Calculated properties

HfTa2Te6 in P-31m by vdW-DF-cx -> density 9.01 g/cm³, energy above competing phases 50 meV/atom, states at Fermi level 0.57 per eV per atom
Cu2As in P4/nmm, tetragonal by r2SCAN -> density 8.02 g/cm³, energy above competing phases 10 meV/atom, cohesive energy 3.54 eV/atom, states at Fermi level 0.32 per eV per atom
CaSiN in P-3m1, trigonal by r2SCAN -> density 2.66 g/cm³, energy above competing phases 237 meV/atom, cohesive energy 4.78 eV/atom
InGeS3 in P-31m, trigonal by r²SCAN+rVV10 -> density 4.19 g/cm³, energy above competing phases 6 meV/atom, cohesive energy 3.76 eV/atom
NiGdGe in Pnma, orthorhombic by r2SCAN -> density 8.87 g/cm³, energy above competing phases -24 meV/atom, cohesive energy 4.95 eV/atom, states at Fermi level 0.64 per eV per atom
chalcopyrite CuInSe2 in I-42d by r²SCAN+rVV10 -> density 5.76 g/cm³, energy above competing phases -33 meV/atom, cohesive energy 3.57 eV/atom [experiment: density 5.77 g/cm³ (chalcopyrite), cohesive energy 3.239 eV per atom (heat of atomization)]
Ga2InAs3 in Cc, monoclinic by r²SCAN+rVV10 -> density 5.46 g/cm³, energy above competing phases 10 meV/atom, cohesive energy 3.38 eV/atom
Os4BaSb12 skutterudite, NSP calculation by r2SCAN -> density 9.43 g/cm³, cohesive energy 4.06 eV/atom, states at Fermi level 0.75 per eV per atom
tetragonal calcium titanate perovskite by r2SCAN -> density 4.04 g/cm³, energy above competing phases 18 meV/atom, cohesive energy 6.49 eV/atom [experiment: CaTiO3 (orthorhombic, Pnma): density 4.1 g/cm³]
RbAgHfTe3 in P21/m by r²SCAN+rVV10 -> density 6.57 g/cm³, energy above competing phases -17 meV/atom, cohesive energy 3.94 eV/atom
hexagonal tungsten carbide by PBEsol -> density 15.81 g/cm³, energy above competing phases -168 meV/atom, states at Fermi level 0.15 per eV per atom [experiment: density 15.6 g/cm³ (hexagonal)]
L12 InNi3 by r2SCAN -> density 9.55 g/cm³, energy above competing phases 75 meV/atom, cohesive energy 4.11 eV/atom, states at Fermi level 0.65 per eV per atom